{"compound": "hexagonal La2O3", "space_group": "P-3m1", "system": "Hf on La's site next to Zr on La's site, charge +1, spin 1/2, about Cs symmetry, nucleus: La with 7 O at 2.36 to 2.79 Å, 6.49 Å from the atom with the most spin, mean of 2 alike", "method": "r2SCAN on HSE06 geometries", "remark": "this charge is never the stable one; the isotropic part lacks core polarization", "isotropic ¹³⁹La hyperfine coupling a [MHz]": 13.9, "axial ¹³⁹La hyperfine coupling b (A∥ = a + 2b) [MHz]": -0.29}